Crystal	Space group	Case	Functional	Remark	Result
reaction Ni(acac)2(g) + 3 H2(g) + 2 SiH4(g) → NiSi2(s) + 5 C2H4(g) + 4 H2O(g)	-	acac: acetylacetonate	rev-vdW-DF2	this method missed its lab check, putting depositions too far uphill	ΔE_elec of reaction -0.81 eV; Gibbs reaction energy at 200 °C, all gases at 1 bar each -2.76 eV; Gibbs reaction energy at 300 °C, all gases at 1 bar each -3.32 eV; Gibbs reaction energy at 400 °C, all gases at 1 bar each -3.85 eV
one Al atom on free-standing monolayer 1H-MoTe2 with one Te vacancy in the upper face	-	where it lands from above	r²SCAN+rVV10	-	net Bader charge of Al 1.26 e; Al magnetic moment (Hirshfeld) 0.06 μ_B; total spin magnetic moment 1 μ_B; nearest-neighbor Al–Mo distance 2.50 Å
reaction Ti(N(CH3)2)(Cp)* → Ti(N(CH3)2)* + (Cp)* on N/Ti-terminated TiN(100)	-	-	harmonic transition-state theory on rev-vdW-DF2	this method missed its lab check on barriers	200 °C forward rate constant, log10(k/s⁻¹) -13.8; 300 °C forward rate constant, log10(k/s⁻¹) -9.0; 400 °C forward rate constant, log10(k/s⁻¹) -5.6; 300 °C reverse rate constant per site at unit coverages, log10(k/s⁻¹) 7.9
anatase TiO2 with 2 Y for Ti and 1 O vacancy in 12 formula units	-	lowest arrangement found, stress-free, space group P1, the ideal anatase cell's axes a ≤ b	DFT (PBEsol)	not checked against measurements; includes local shifts around the defects	average Ti polar off-centering along a 0.015 Å; average polar displacement of Ti along b 0.016 Å; mean Ti polar displacement ⟨u_c⟩ 0.006 Å
alpha-quartz SiO2	P3221	B on Si's site next to interstitial Na, charge +1, C1 symmetry, atom: the defect's B, with 3 O as neighbours	DFT (r2SCAN)	-	single-atom spring constant k_max along the stiffest direction with all other atoms clamped 56.3 eV/Å²; middle eigenvalue of the on-site force-constant matrix with all other atoms held fixed 44.7 eV/Å²; smallest eigenvalue of the on-site force-constant matrix with all other atoms held fixed 13.1 eV/Å²
hydroxylated monoclinic HfO2(-111), with 2.3 terminal OH and 2.3 bridging OH per nm²	-	reaction O-Hf(NEt2)3* + H2O → O-Hf(NEt2)2(OH)* + HNEt2 (co-reactant's ligand exchange; following O-H* + Hf(NEt2)4 → O-Hf(NEt2)3* + HNEt2; the grafted Hf is bonded to two O of the surface), 1.31 nm² cell	ωB97M-V//r²SCAN+rVV10	r2SCAN+rVV10 missed its lab check on barriers; a higher saddle may lie on the way; the barrier may be largely the molecule's release from another site	barrier height referenced to the adsorbed state 1.83 eV; E_TS relative to separated reactants 0.52 eV; reverse barrier from the adsorbed products 0.89 eV
Ru(CO)4 adsorbed on Ru/Si-terminated CsCl-type RuSi(110)	-	-	optB88-vdW//rev-vdW-DF2	the same calculation in rev-vdW-DF2 missed its lab check on binding energies	harmonic-oscillator adsorption free energy at 10 Pa, 200 °C -1.83 eV; harmonic-oscillator adsorption free energy at 10 Pa, 300 °C -1.54 eV; harmonic-oscillator adsorption free energy at 10 Pa, 400 °C -1.26 eV
amorphous indium gallium zinc oxide with an atomic ratio of In:Ga:Zn = 2:2:1	-	O atom (bonded to 4 In; 3.50 Å from the defect) at interstitial H (charge -1; as a hydroxyl; nearest metals Zn at 2.4 Å, In at 2.7 Å, In at 2.8 Å, Ga at 2.9 Å and In at 3.1 Å)	DFT (r2SCAN)	such values missed their lab check; a learned potential made the glass; metals trap two of the electrons, and in HSE06 such forms are almost never as stable as charge +1	¹⁷O quadrupolar coupling constant C_Q -1.61 MHz; EFG asymmetry parameter η 0.13
(Zn, Si) co-doped layered hexagonal AlN with 8.33% Zn and 8.33% Si on the cation sites, layers held flat	-	0 GPa, Al₄₀Zn₄Si₄N₄₈ quasirandom supercell, single configuration	DFT (PBEsol)	not checked against measurements	ΔE vs. wurtzite (B4) 220.7 meV per formula unit
amorphous InGaZnO₄ with a low mass density of 5.53 g cm⁻³	-	O atom (bonded to 1 In, 1 Ga and 1 Zn at 1.81 to 2.13 Å), quenched structure 4, no defects	DFT (r2SCAN)	such values missed their lab check; a learned potential made the glass; the sign means little, as η is near 1	¹⁷O quadrupolar coupling constant C_Q 2.56 MHz; EFG asymmetry parameter η 0.91
Σ33 (714)[11-2] symmetric tilt grain boundary in fcc Rh	-	-	DFT (r2SCAN)	this method missed its lab check	grain boundary energy 1.587 J/m^2; excess volume per area, ΔV/A 0.34 Å
HfN	Fm-3m	Zn migration by the vacancy mechanism, on N's site, paired with a vacancy of N, rich limits set by the pure elements or spontaneous vacancies, ignoring other compounds	DFT (r2SCAN)	this method missed its lab check; diffusion in real samples may be far faster	diffusion activation energy at the equilibrium vacancy concentration under Hf-rich conditions 3.25 eV; diffusion activation energy at the equilibrium vacancy concentration under N-rich conditions 4.13 eV
substitutional Cu on the Ti site in amorphous TiN	-	avg. over sites	RPBE on r²SCAN geometries	not checked against measurements; a learned potential made the glass; sites were chosen for an easy hop of the host's atom	impurity–vacancy binding energy with a neighboring V_Ti (positive values mean attraction) -0.19 eV
amorphous In-Ga-Zn oxide (In:Ga:Zn = 3:1:2)	-	O atom (bonded to 1 Ga and 3 Zn; 3.64 Å from the defect) at an O vacancy (charge +2; the missing O was bonded to 2 In and 1 Ga; nearest metals In at 2.3 Å, In at 2.4 Å, Ga at 2.6 Å, Zn at 3.4 Å and Ga at 3.5 Å)	DFT (r2SCAN)	such values missed their lab check; a learned potential made the glass	¹⁷O quadrupolar coupling constant C_Q 0.77 MHz; EFG asymmetry parameter η 0.24
isolated slab with 8 metal-atom layers built from bulk P42/nmc Hf₀.₅Zr₀.₅O₂ in the (110) orientation	-	indexed on a 3.6 × 3.6 × 5.2 Å cell, Hf and Zr in alternate planes, in-plane lattice relaxed, with areas as cut, bare	r²SCAN+rVV10	not checked against measurements	mean surface M–(μ_2-O) bond distance 2.02 Å; Bader partial charge averaged over surface oxygen atoms bridging 2 cations -1.27 e; mean surface M–(μ_3-O) bond distance 2.11 Å; Bader partial charge averaged over surface oxygen atoms bridging 3 cations -1.33 e; mean surface M–(μ_4-O) bond distance 2.23 Å; Bader partial charge averaged over surface oxygen atoms bridging 4 cations -1.34 e
Ca/Nb co-doped zinc-blende GaN (4.17% Ca and 2.08% Nb, as fractions of cation sites)	-	0 GPa, Ga₄₅Ca₂NbN₄₈ quasirandom supercell, single configuration	r²SCAN+rVV10	-	effective coordination number around N 3.9; mean bond length at N sites 1.952 Å
amorphous indium gallium zinc oxide with an atomic ratio of In:Ga:Zn = 1:1:2	-	Zn atom (with a share of the trapped electrons; neighbours O at 1.91, 1.95 and 2.02 Å; nearest metal In at 2.60 Å; 2.06 Å from the defect) at an O vacancy holding one H (charge -1; as H on metal; the missing O was bonded to 2 Ga and 1 Zn; nearest metals In at 1.8 Å, Zn at 2.1 Å, Ga at 2.7 Å, In at 3.0 Å and Ga at 3.1 Å)	DFT (r2SCAN)	such values missed their lab check; a learned potential made the glass; it may ionize in a larger cell; metals trap two of the electrons, and in HSE06 such forms are almost never as stable as charge +1	C_Q (e²qQ/h) of ⁶⁷Zn 23.6 MHz; EFG asymmetry parameter η 0.34
amorphous In-Ga oxide (In:Ga = 1:5)	-	O atom (neighbours Ga at 1.83 Å (which has 4 O), Ga at 1.88 Å (4 O), Ga at 2.14 Å (5 O)), defect-free, quenched sample 2	HSE06 ΔSCF on r²SCAN geometries	not checked against measurements; a learned potential made the glass	O 1s core-level shift (CLS) from the mean O binding energy in the pristine film 0.12 eV
the gas-phase dissociative ionization e⁻ + GaOF → GaF⁺ + O + 2 e⁻	-	-	ωB97M-V//ωB97X-D3(BJ)	not checked against measurements	thermodynamic threshold (T = 0 K) 13.25 eV
a-HfO₂ between two TiN(001) contacts (5.2 extra O/nm²)	-	Hf atom (bonded to 5 O at 1.99 to 2.09 Å; 3.5 Å into the amorphous HfO2 from the electrode's outer plane) in a stack	r²SCAN ΔSCF	atoms' shifts narrowly missed their lab check; one small model of the interface; the stack has a lower, rebuilt form; the shift's zero is unsure by a few tenths of an eV; the frozen core made Hf's shifts 21% too large in test molecules	Hf 4f peak shift toward higher binding energy from the average position in a-HfO₂ at 3 to 5.5 Å from the metal surface 0.03 eV
reaction TiI4(g) + 3/5 [AlI3]2(g) + 7/2 H2(g) → TiAl(s) + 1/5 AlI3(g) + 7 HI(g)	-	-	optB88-vdW//rev-vdW-DF2	this method missed its lab check, putting depositions too far uphill	ΔE_elec of reaction 7.48 eV; Gibbs reaction energy at 200 °C, all gases at 1 bar each 5.76 eV; Gibbs reaction energy at 300 °C, all gases at 1 bar each 5.45 eV; Gibbs reaction energy at 400 °C, all gases at 1 bar each 5.15 eV
fluorosilicate glass (SiOF) with 7% F (modelled as Si36F8O68)	-	reaction Si-F + NH3 → Si-NH2 + HF of one molecule with one Si-F bond, at one 1.58 Å bond picked as typical, with the attacked Si bonded to F at 1.58, O at 1.60, O at 1.62 and O at 1.62 Å, and the leaving F to 1 Si	rev-vdW-DF2 on r²SCAN+rVV10 geometries	not checked against measurements; the glass is a bond-switching model	insertion energy of the intact molecule from the gas phase to a site beside the bond in the empty glass -0.40 eV
isolated neutral Mg–Cs atom pair	-	different orbitals for different spins, lowest state found	scalar-relativistic r²SCAN	-	expectation value of the total spin-squared operator S² at r = 1.8 Å 0.79; expectation value of the total spin-squared operator S² at r = 2 Å 0.79; expectation value of the total spin-squared operator S² at r = 2.2 Å 0.79; expectation value of the total spin-squared operator S² at r = 2.4 Å 0.79; expectation value of the total spin-squared operator S² at r = 2.6 Å 0.78; expectation value of the total spin-squared operator S² at r = 2.8 Å 0.78
a rearranged form of amorphous Al2O3 with OH, after replacing 3.6 OH per nm² by F	-	1.11 nm² cell	r²SCAN+rVV10	a rebuilt layer, which a real surface needn't reach; one patch of a glass that a learned potential made	Bader charge state (average net charge) of newly added F attached to 1 Al -0.88 e; ⟨d(F–Al)⟩ for added F bonded to 1 Al 1.687 Å